DFT results

Task: estimate the PBEsol result for Zr2Mo3Ge4 in P21/c, No. 14.
Answer: energy of formation -0.54 eV per atom